Q: What does r2SCAN shifted to the HSE06 gap give for Sc2KF7 [Cmmm]?
A: The refractive index along the a axis at 589 nm is 1.50, the real part of the refractive index for E ∥ b at 589 nm is 1.49 and the index of refraction for c-polarized light (589 nm) is 1.48.

Q: What does r2SCAN shifted to the HSE06 gap + SOC give for Be2BO3I [R-3c]?
A: The ordinary refractive index at 589 nm is 1.76 and the index of refraction for c-polarized light (589 nm) is 1.91.

Q: What does r2SCAN+rVV10 shifted to the HSE06 gap give for NpY2Na2S6 [C2/m]?
A: The RI (λ = 589 nm, ⊥ ab plane) is 2.14, the refractive index along the a axis at 589 nm is 2.33 and the real part of the refractive index for E ∥ b at 589 nm is 2.33.

Task: estimate the r2SCAN+U shifted to the HSE06 gap result for MgCoP2O7 (magnesium cobalt diphosphate) [P-1].
Answer: refractive index at 589 nm at 35° to the c axis 1.65, principal refractive index at 589 nm (54° from a) 1.68 and refractive index for 589 nm light polarised at an angle of 31° to the b-axis 1.69